{"formula": "orthorhombic B2H7Na", "sg": "Pnn2, orthorhombic", "xc": "r2SCAN meta-GGA", "magnetic moment [μ_B/atom]": 0.00}
{"formula": "rhombohedral barium palladium fluoride (BaPdF6)", "sg": "R-3m, rhombohedral", "xc": "r2SCAN meta-GGA", "magnetic moment [μ_B/atom]": 0.00}